Calculated properties

* cubic ordered Ga0.25Al0.75As in P-43m, no. 215: HSEsol formation energy per atom -0.6 eV atom⁻¹
* Ga4GeSb2Se in I-42m, (211) surface: r2SCAN meta-GGA surface energy 0.6 J/m²
* rhombohedral ordered Sn0.5Ge0.5Te in R3m, no. 160: HSE06 hybrid DFT calculated electronic band gap 0.6 eV
* tetragonal Ag3GeS4 in I-42m, no. 121: r2SCAN meta-GGA root mean square Fermi velocity 1.99 10⁵ m/s, a-axis plasma frequency 2.25 eV, ωp,b 2.25 eV, plasma frequency along the c axis 2.05 eV